Calculated properties

compound  system  method  remark  result
aminated monoclinic HfO2(001) covered with bridging NH2 (3.8 per nm²) and bridging OH (3.8 per nm²)  band of the symmetric N-H stretch of NH2 bonded to two Hf (3 modes per cell) at the reacting site before the step N-H* + HfCl4 → N-HfCl3* + HCl, 1.1 nm² cell  r2SCAN+rVV10  not checked against measurements  per-cell infrared absorption intensity for light polarized normal to the surface 4.4 km/mol
α-cristobalite SiO2(101) with 4.9 single silanols per nm²  reaction O-Ni(dmamp)* + H2O → O-Ni(OH)* + Hdmamp (co-reactant's ligand exchange; following O-H* + Ni(dmamp)2 → O-Ni(dmamp)* + Hdmamp; the grafted Ni is bonded to one O and one OH of the surface; dmamp = 1-dimethylamino-2-methyl-2-propoxo), 1.63 nm² cell  transition-state theory on rev-vdW-DF2//r2SCAN+rVV10  r2SCAN+rVV10 missed its lab check on barriers; a lower path may exist; a spin crossing wasn't calculated; the products lie above the transition state; the reference surface isn't in its lowest form; the reference surface relaxed to a lower form  log10 of the rate constant in s⁻¹ from the adsorbed state at 100 °C 9.1; log10 of the rate constant in s⁻¹ from the adsorbed state at 200 °C 9.9; log10 of the rate constant in s⁻¹ from the adsorbed state at 300 °C 10.4; log10 of the rate constant in s⁻¹ from the adsorbed state at 400 °C 10.8
a-GaZnO (Ga:Zn = 5:1)  Ga atom (bonded to 4 O; 3.77 Å from the defect) at an O vacancy (charge +2; the missing O was bonded to 3 Ga; nearest metals Ga at 1.8 Å, Ga at 2.4 Å, Ga at 2.6 Å, Ga at 2.9 Å and Ga at 3.3 Å)  LAK on r2SCAN geometries  such values missed their lab check; a learned potential made the glass; includes a lasting rearrangement of the glass  C_Q(⁷¹Ga) 19.6 MHz
a-GaZnO (Ga:Zn = 1:5)  O atom (bonded to 1 Ga and 3 Zn; 3.02 Å from the defect) at an O vacancy holding one H (charge +1; as H on metal; the missing O was bonded to 1 Ga and 2 Zn; nearest metals Ga at 1.7 Å, Zn at 1.9 Å, Zn at 2.1 Å, Ga at 3.2 Å and Zn at 3.2 Å)  LAK on r2SCAN geometries  such values missed their lab check; a learned potential made the glass  oxygen-17 quadrupolar coupling C_Q 3.06 MHz